DFT results

calcite-type BCrO₃ / PBE+U / computed band gap on the k-point mesh, which may exceed the true gap (0 if below 0.1 eV) 2.52 eV
La2Fe3C6 (Cmmm) / DFT (PBE) / computed band gap on the k-point mesh, which may exceed the true gap (0 if below 0.1 eV) 0.00 eV
B₄LaNi₄ (P4₂/n) / DFT (PBE) / computed band gap on the k-point mesh, which may exceed the true gap (0 if below 0.1 eV) 0.00 eV
Co₂Fe₅In₁₂ (P1̄) / DFT (PBE) / computed band gap on the k-point mesh, which may exceed the true gap (0 if below 0.1 eV) 0.00 eV
NiO₄SbTl (R3̄) / DFT (r2SCAN) / computed band gap on the k-point mesh, which may exceed the true gap (0 if below 0.1 eV) 1.62 eV
F₁₀FeIn₂Rb (Pmma) / DFT (r2SCAN) / computed band gap on the k-point mesh, which may exceed the true gap (0 if below 0.1 eV) 2.65 eV
NiZnTe3O8 (C2) / DFT (r2SCAN) / computed band gap on the k-point mesh, which may exceed the true gap (0 if below 0.1 eV) 2.57 eV
Ba2Mn3Pd7O14 (C2/m) / PBE+U / computed band gap on the k-point mesh, which may exceed the true gap (0 if below 0.1 eV) 0.00 eV
ErNdFe17 (R3m) / DFT (PBE) (remark: 4f levels left out) / computed band gap on the k-point mesh, which may exceed the true gap (0 if below 0.1 eV) 0.00 eV
AsFeHo₄ (P4/mcc) / DFT (PBE) (remark: 4f levels left out) / computed band gap on the k-point mesh, which may exceed the true gap (0 if below 0.1 eV) 0.00 eV
CrKO₄Sn (Cc) / PBE+U / computed band gap on the k-point mesh, which may exceed the true gap (0 if below 0.1 eV) 1.39 eV
CaCoO₁₀V₃ (P1̄) / PBE+U / computed band gap on the k-point mesh, which may exceed the true gap (0 if below 0.1 eV) 1.42 eV